Calculated properties

Ti in an interstitial position in monoclinic HfO2 (q = +3, S = 1/2, approximately C1 symmetry) was studied in DFT-HSE06, where its net spin on all the Hf atoms equals 0.11 electrons, its net spin on all the O atoms equals 0.15 electrons and its net spin on all the Ti atoms equals 0.75 electrons.